Computed values

| crystal | space group | case | functional | remark | result |
|---|---|---|---|---|---|
| PtCoSi4 | No. 123 | - | r2SCAN | - | density of states within about 0.2 eV of the Fermi level 0.202 states/eV per atom; Drude plasma energy (mean over directions) 5.138 eV; Drude plasma energy (in the basal plane) 5.401 eV; Drude plasma energy (along c) 4.568 eV; resistivity times mean free path, ρλ (mean over directions) 16.27 10⁻¹⁶ Ω m²; resistivity times mean free path, ρλ (in the basal plane) 15.21 10⁻¹⁶ Ω m² |
| HfAu4 | I4/m | -0.5% uniaxial strain along [001] | LDA (VWN) | - | density of states within about 0.2 eV of the Fermi level 0.263 states/eV per atom |
| MoNb4CN4 | P3m1 | - | r2SCAN | - | density of states within about 0.2 eV of the Fermi level 0.226 states/eV per atom |
| InZn2SrSi | No. 107 | - | OFR2 | - | density of states within about 0.2 eV of the Fermi level 0.232 states/eV per atom |
| Ca2AuCu | Amm2 | - | HSE06 | - | density of states within about 0.2 eV of the Fermi level 0.436 states/eV per atom; mean Fermi velocity 6.180 10⁵ m/s |
| MoWSnSe6 | No. 8 | keeping the SnWMoS6 lattice | r2SCAN | - | density of states within about 0.2 eV of the Fermi level 0.201 states/eV per atom |
| NiRuSc2 | No. 123 | pressurized to 10 GPa | vdW-DF3-opt2 | - | density of states within about 0.2 eV of the Fermi level 0.408 states/eV per atom |
| PbPd2Mn | No. 225 | (001) plane strained biaxially by -1.2% | LAK | - | density of states within about 0.2 eV of the Fermi level 0.421 states/eV per atom; mean Fermi velocity 7.282 10⁵ m/s; spin polarisation near the Fermi level -8.01 %; largest spin moment on one atom 4.320 μB; energy relative to the unstrained cell -0.464 meV/atom; mean in-plane stress, positive in tension -0.163 GPa |
| Cu2V3 | No. 139 | pressurized to 9 GPa | r2SCAN | - | density of states within about 0.2 eV of the Fermi level 0.671 states/eV per atom |
| Ti6PtAu | Pm-3 | on the lattice of Ti6PtIn | LDA+SOC | - | density of states within about 0.2 eV of the Fermi level 1.244 states/eV per atom |
| Fe3Cd2Si | No. 166 | (0001) plane strained biaxially by +0.8% | LDA | - | density of states within about 0.2 eV of the Fermi level 0.802 states/eV per atom; spin polarisation near the Fermi level -51.73 %; largest spin moment on one atom 1.778 μB; energy relative to the unstrained cell 1.369 meV/atom; mean in-plane stress, positive in tension 2.252 GPa |
| Al5P4Sb | No. 160 | (0001) plane strained biaxially by -0.5% | AM05 | - | density of states within about 0.2 eV of the Fermi level 0.049 states/eV per atom |
| MoNb3W4 | No. 8 | +1.5% biaxial (001) strain at constant perpendicular cell length | rev-vdW-DF2 | - | density of states within about 0.2 eV of the Fermi level 0.503 states/eV per atom |
| Co4RhTi | No. 216 | - | rev-vdW-DF2 | - | density of states within about 0.2 eV of the Fermi level 1.327 states/eV per atom; spin polarisation near the Fermi level -66.13 %; largest spin moment on one atom 1.511 μB |
| V3Ta2C2N3 | No. 187 | - | r2SCAN | - | density of states within about 0.2 eV of the Fermi level 0.496 states/eV per atom |
| Mn3Nb2Sc | No. 123 | pressurized to 8 GPa | HSE12s | doubtful: the cells may be in different spin or electronic states, so their differences needn't come from the stated change | density of states within about 0.2 eV of the Fermi level 0.608 states/eV per atom; spin polarisation near the Fermi level -20.59 %; largest spin moment on one atom 4.156 μB |